optB88-vdW//rev-vdW-DF2 run on fragmentation SiI2CH3(a) → CH3(a) + SiI2(a) on (210)-oriented TiSi with silicon termination (axis convention b < c < a) (remark: the same calculation in rev-vdW-DF2 missed its lab check; further bonds break past the saddle) finished: activation barrier from the adsorbed reactant = 1.82 eV
r2SCAN meta-GGA run on the Ti adatom on Si/Ti-terminated C49 TiSi2(001), ideal cut (remark: this method missed its lab check on pure metals' adatoms; its lowest form is Ti on Si's site plus Si adatom; a lower path may exist; uses lower magnetic states in which it wasn't relaxed; this ideal face wouldn't be stable in equilibrium) finished: migration barrier (across [100]) = 2.85 eV, activation energy of diffusion, formation plus migration (across [100], stoichiometric crystal at 300 °C) = 4.44 eV, saddle-point energy relative to the unreconstructed defect (across [100]) = 2.28 eV
rev-vdW-DF2//r²SCAN+rVV10 run on H-terminated Ge(111) (one H per surface Ge atom), etch step (*Ge)3GeH + HBr(g) → (*Ge)3GeBr + H2(g) (HBr replacing H), 1.25 nm² cell (remark: r2SCAN+rVV10 missed its lab check on barriers) finished: activation barrier (from the adsorbed state) = 0.88 eV, transition-state energy (relative to the separated reactants) = 0.72 eV, reverse barrier (from the adsorbed products) = 1.74 eV, overall barrier (largest rise from any state to a later one, desorption included) = 0.88 eV
HSE06 ΔSCF on r²SCAN geometries run on amorphous GaZnO_x (Ga/Zn = 2/1), Ga atom (neighbours O at 1.83, 1.84 and 1.88 Å; H at 1.56 Å; nearest metal Ga at 2.96 Å; 1.56 Å from the defect) at interstitial H (charge -1; as H on metal; nearest metals Ga at 1.6 Å, Ga at 2.1 Å, Ga at 2.9 Å, Zn at 3.1 Å and Zn at 3.2 Å) (remark: not checked against measurements; a learned potential made the glass; usually not the lowest form at this charge; includes a lasting rearrangement of the glass; without the cell's charged background, about 0.2 eV higher per unit of positive charge) finished: core-level Ga 2p binding-energy shift (relative to its element's mean in the defect-free film) = -0.47 eV
scalar-relativistic PBE0 run on Cl–Te pair (neutral atoms, isolated), lowest electronic state found, classical scattering by the repulsive part of the potential, by centre-of-mass energy (remark: not checked against measurements) finished: momentum-transfer cross section (at 100 eV) = 4.59 Å², momentum-transfer cross section (at 300 eV) = 2.72 Å², momentum-transfer cross section (at 1000 eV) = 1.38 Å², momentum-transfer cross section (at 3000 eV) = 0.666 Å²
r²SCAN-D4/SMD//B3LYP-D4 run on aqueous cleavage of the Si-O bond of SiF3-OSO2OH (a cluster model of SiO2 in sulfuric acid) by water, 3 further explicit waters, in pure water, associative path (remark: this method missed its lab check) finished: Gibbs energy of the product complex relative to the separated reactants (25 °C) = -80.3 kJ/mol
RPBE+D4 run on Rh self-diffusion along the coincidence interface of Rh(111) with two sheets of graphene, matched at 13:16 surface cells, rotated by 13.9°, graphene strained by -1.6% and -1.6% (remark: the same calculation in r2SCAN missed its lab check; an idealized interface; its dispersion energy is unsure) finished: migration barrier of the Rh vacancy (along [-101]) = 1.42 eV, migration barrier of the Rh vacancy (along [1-21]) = 1.42 eV, migration barrier of the Rh self-interstitial (along [-101]) = 0.61 eV, migration barrier of the Rh self-interstitial (along [1-21]) = 0.61 eV
HSE06 on r²SCAN geometries (VASP) run on silicon (Si) (Fd-3m), interstitial palladium at a coherent (111) twin boundary, charge 0, relative to its lowest site in the bulk (remark: not checked against measurements) finished: site energy (1.1 Å from the fault's middle, beside 6 Si) = -0.059 eV
r²SCAN on HSE06 geometries run on alpha-quartz silicon dioxide, gold interstitial (Au_i), charge 0, spin 1/2, about C1 symmetry, nucleus: O with 2 Si at 1.61 to 1.62 Å, 3.1 Å from the atom with the most spin (remark: this charge is never the stable one) finished: quadrupole coupling eQVzz/h of ¹⁷O = -5.29 MHz, net spin on the atom (in its Voronoi cell) = 0.019 electrons
r²SCAN-D4/SMD//B3LYP-D4 run on the aqueous oxidation of the Si-Si bond of SiH(OH)-SiH2 in the ring SiH(OH)(SiH2)4 (a cluster model of amorphous silicon) by H2O2, 3 further explicit waters, etchant at 1 mol/L, an alternative to the lowest path found, multistep oxidation (remark: this method missed its lab check) finished: Gibbs energy barrier at 25 °C (largest rise from the reactants or any minimum reached first) = 56.2 kJ/mol
transition-state theory on r²SCAN+rVV10 run on (0001) face of ruthenium with atomic oxygen adsorbed in one of every four hcp hollows (2×2 periodicity), reaction MoOCl4 → MoCl4* + O*, 1.01 nm² cell, gas at 10 Pa (remark: this method missed its lab check on sticking probabilities; a higher saddle may lie on the way; the product can fall back, so it assumes a further step that takes 1 s; with estimated vibrations) finished: log10 of the net rate per site in s⁻¹, ignoring competing reactions (150 °C) = -1.3, log10 of the net rate per site in s⁻¹, ignoring competing reactions (250 °C) = -0.9, log10 of the net rate per site in s⁻¹, ignoring competing reactions (350 °C) = -0.6, log10 of the net rate per site in s⁻¹, ignoring competing reactions (450 °C) = -0.4
B3LYP-D4/C-PCM with no outer waters run on [Cu(C2H4NO2)2]⁻ in aqueous solution, distorted T-shaped, singlet, ligand bound by 2 amine N and 1 carboxyl O; ligand, in any protonation state: glycinate finished: N-H bond length of the most positive H = 1.023 Å, zero-point energy = 365.4 kJ/mol, coordination number of Cu = 3